First-principles data

tetragonal Ba$_{5}$Sb$_{2}$O$_{2}$ in P4/mmm, hole carriers / HSE06+SOC / Seebeck coefficient at 600 K (doping 1e+18 per cm³): 451 μV/K / Seebeck coefficient at 600 K (doping 1e+19 per cm³): 264 μV/K / Seebeck coefficient at 600 K (doping 1e+20 per cm³): 124 μV/K / Seebeck coefficient at 600 K (doping 1e+21 per cm³): 40 μV/K
beta1-ZnNi, CB electrons / r²SCAN+SOC (remark: The undoped crystal's own electrons and holes change the coefficient by 10 μV/K or more up to 10²¹ per cm³ at 300 K, up to 10²¹ at 600 K and up to 10²¹ at 900 K, and the second set's often at heavier doping and lower temperature too. Those values hang on the overlap, and on giving electrons and holes the same relaxation time) / Seebeck coefficient at 600 K (doping 1e+18 per cm³): -7 μV/K / Seebeck coefficient at 600 K (doping 1e+19 per cm³): -7 μV/K / Seebeck coefficient at 600 K (doping 1e+20 per cm³): -7 μV/K / Seebeck coefficient at 600 K (doping 1e+21 per cm³): -7 μV/K
triclinic Ga$_{4}$Ba$_{3}$O$_{9}$ in P$\bar{1}$, CB electrons / HSE06+SOC / Seebeck coefficient at 600 K (doping 1e+18 per cm³): -461 μV/K / Seebeck coefficient at 600 K (doping 1e+19 per cm³): -267 μV/K / Seebeck coefficient at 600 K (doping 1e+20 per cm³): -102 μV/K
monoclinic LiN$_{3}$ in C2/m, CB electrons / r²SCAN+SOC / Seebeck coefficient at 600 K (doping 1e+18 per cm³): -723 μV/K / Seebeck coefficient at 600 K (doping 1e+19 per cm³): -525 μV/K / Seebeck coefficient at 600 K (doping 1e+20 per cm³): -332 μV/K / Seebeck coefficient at 600 K (doping 1e+21 per cm³): -171 μV/K
cubic PrBa$_{2}$SbO$_{6}$ in Fm$\bar{3}$m, CB electrons / r²SCAN+SOC / Seebeck coefficient at 600 K (doping 1e+18 per cm³): -519 μV/K / Seebeck coefficient at 600 K (doping 1e+19 per cm³): -329 μV/K / Seebeck coefficient at 600 K (doping 1e+20 per cm³): -190 μV/K / Seebeck coefficient at 600 K (doping 1e+21 per cm³): -91 μV/K
chalcopyrite SnZnAs$_{2}$ in I$\bar{4}$2d, CB electrons / r²SCAN+SOC (remark: The undoped crystal's own electrons and holes change the coefficient by 10 μV/K or more up to 10¹⁸ per cm³ at 900 K, and the second set's often at heavier doping and lower temperature too. Those values hang on the gap, and on giving electrons and holes the same relaxation time. r2SCAN usually makes a gap too narrow. HSE06 gives these bands a gap of 0.71 eV) / Seebeck coefficient at 600 K (doping 1e+18 per cm³): -169 μV/K / Seebeck coefficient at 600 K (doping 1e+19 per cm³): -80 μV/K
cubic AlLaO$_{3}$ in Pm$\bar{3}$m, hole carriers / HSE06+SOC / Seebeck coefficient at 600 K (doping 1e+18 per cm³): 808 μV/K / Seebeck coefficient at 600 K (doping 1e+19 per cm³): 610 μV/K / Seebeck coefficient at 600 K (doping 1e+20 per cm³): 413 μV/K / Seebeck coefficient at 600 K (doping 1e+21 per cm³): 223 μV/K
corundum-type Ta$_{2}$Mg$_{4}$O$_{9}$, hole carriers / r²SCAN+SOC / Seebeck coefficient at 600 K (doping 1e+18 per cm³): 800 μV/K / Seebeck coefficient at 600 K (doping 1e+19 per cm³): 602 μV/K / Seebeck coefficient at 600 K (doping 1e+20 per cm³): 404 μV/K / Seebeck coefficient at 600 K (doping 1e+21 per cm³): 209 μV/K